DFT results

Q: What does learned potential, on a structure that it relaxed and DFT didn't give for Li2Mg2HgCd5 (100) (Amm2, orthorhombic)?
A: The E_ads(O) from an ML potential on its own relaxed geometry without DFT relaxation is -1.03 eV, the OH adsorption energy from a machine learning potential (structure relaxed with that potential, not DFT) is -1.52 eV and the E_ads(O) − E_ads(OH) (ML potential energies and geometry, not DFT-relaxed) is 0.49 eV.